Calculated properties

tetragonal EuAu2Cl8 (space group #97), 197Au Mössbauer resonance; r2SCAN+rVV10; Au Mössbauer ΔE_Q: -0.10 mm/s; EFG V_zz (Au): -0.92 ×10²¹ V/m²; η of the EFG at Au: 0.68
AuInAl (space group P4/nmm), 197Au Mössbauer spectrum; r²SCAN; Au Mössbauer ΔE_Q: 0.07 mm/s
Y6NiIr (space group Pmc21), 193Ir Mössbauer spectrum; r²SCAN; Ir Mössbauer ΔE_Q: 4.54 mm/s; EFG V_zz (Ir): 27.6 ×10²¹ V/m²; η of the EFG at Ir: 0.64
Sr3Au2Zn2P4 (space group P-3m1), 197Au Mössbauer spectrum; r²SCAN; Au Mössbauer ΔE_Q: 6.34 mm/s; EFG V_zz (Au): 59.7 ×10²¹ V/m²; η of the EFG at Au: 0.00
tetragonal Ir2ZrIn (space group #139), 193Ir Mössbauer resonance; r²SCAN; Ir Mössbauer ΔE_Q: 1.19 mm/s; EFG V_zz (Ir): 7.72 ×10²¹ V/m²; η of the EFG at Ir: 0.00
VAuGa (space group P21/m), 197Au Mössbauer spectrum; r²SCAN; Au Mössbauer ΔE_Q: -2.02 mm/s; EFG V_zz (Au): -18.8 ×10²¹ V/m²; η of the EFG at Au: 0.31
tetragonal ZrIrAl5 (space group #123), 193Ir Mössbauer resonance; r²SCAN; Ir Mössbauer ΔE_Q: 1.19 mm/s; EFG V_zz (Ir): 7.73 ×10²¹ V/m²; η of the EFG at Ir: 0.00
tetragonal Ni15IrGe4 (space group #123), 193Ir Mössbauer resonance; r²SCAN; Ir Mössbauer ΔE_Q: -0.85 mm/s; EFG V_zz (Ir): -5.48 ×10²¹ V/m²; η of the EFG at Ir: 0.00
monoclinic AuSbP2F12 (space group #14), 197Au Mössbauer resonance; r2SCAN+rVV10; Au Mössbauer ΔE_Q: -7.88 mm/s; EFG V_zz (Au): -74.2 ×10²¹ V/m²; η of the EFG at Au: 0.08
rhombohedral La2Ir3Sn (space group #166), 193Ir Mössbauer resonance; r²SCAN; Ir Mössbauer ΔE_Q: 2.70 mm/s; EFG V_zz (Ir): 15.2 ×10²¹ V/m²; η of the EFG at Ir: 0.99
cubic RuIr3 (space group #221), 193Ir Mössbauer resonance; r²SCAN; Ir Mössbauer ΔE_Q: 0.06 mm/s; EFG V_zz (Ir): 0.38 ×10²¹ V/m²; η of the EFG at Ir: 0.00
trigonal Ba3ScIr2O9 (space group #164), 193Ir Mössbauer resonance; r²SCAN; Ir Mössbauer ΔE_Q: 0.02 mm/s
AuAs2Te (space group P2/m), 197Au Mössbauer spectrum; r²SCAN; Au Mössbauer ΔE_Q: 0.71 mm/s; EFG V_zz (Au): 6.41 ×10²¹ V/m²; η of the EFG at Au: 0.50
hexagonal SrIr3Ge2 (space group #191), 193Ir Mössbauer resonance; r²SCAN; Ir Mössbauer ΔE_Q: 1.59 mm/s; EFG V_zz (Ir): 10.2 ×10²¹ V/m²; η of the EFG at Ir: 0.30
tetragonal MgZrIrPt (space group #119), 193Ir Mössbauer resonance; r²SCAN; Ir Mössbauer ΔE_Q: 0.58 mm/s; EFG V_zz (Ir): 3.74 ×10²¹ V/m²; η of the EFG at Ir: 0.00
monoclinic Pt2Ag6Au (space group #12), 197Au Mössbauer resonance; r²SCAN; Au Mössbauer ΔE_Q: 1.34 mm/s; EFG V_zz (Au): 12.7 ×10²¹ V/m²; η of the EFG at Au: 0.04
tetragonal Ni4AuZn5 (space group #123), 197Au Mössbauer resonance; r²SCAN; Au Mössbauer ΔE_Q: 1.65 mm/s; EFG V_zz (Au): 15.5 ×10²¹ V/m²; η of the EFG at Au: 0.00
La2AuZnGe2 (space group Pmm2), 197Au Mössbauer spectrum; r²SCAN; Au Mössbauer ΔE_Q: 3.77 mm/s; EFG V_zz (Au): 35.5 ×10²¹ V/m²; η of the EFG at Au: 0.09
tetragonal La5Ir4Sn10 (space group #127), 193Ir Mössbauer resonance; r²SCAN; Ir Mössbauer ΔE_Q: 1.44 mm/s; EFG V_zz (Ir): 8.20 ×10²¹ V/m²; η of the EFG at Ir: 0.94
hexagonal ErAuSn (space group #186), 197Au Mössbauer resonance; r²SCAN; Au Mössbauer ΔE_Q: 0.30 mm/s; EFG V_zz (Au): 2.81 ×10²¹ V/m²; η of the EFG at Au: 0.00
V5Au (space group Cmmm), 197Au Mössbauer spectrum; r²SCAN; Au Mössbauer ΔE_Q: 3.05 mm/s; EFG V_zz (Au): 28.0 ×10²¹ V/m²; η of the EFG at Au: 0.41
orthorhombic La2IrIn (space group #63), 193Ir Mössbauer resonance; r²SCAN; Ir Mössbauer ΔE_Q: -7.67 mm/s; EFG V_zz (Ir): -49.6 ×10²¹ V/m²; η of the EFG at Ir: 0.13
triclinic C11H10AuCl4N (space group #2), 197Au Mössbauer resonance; r2SCAN+rVV10; Au Mössbauer ΔE_Q: 0.35 mm/s; EFG V_zz (Au): 2.87 ×10²¹ V/m²; η of the EFG at Au: 0.94
rhombohedral AuSnS2 (space group #166), 197Au Mössbauer resonance; r2SCAN+rVV10; Au Mössbauer ΔE_Q: -5.02 mm/s; EFG V_zz (Au): -47.3 ×10²¹ V/m²; η of the EFG at Au: 0.00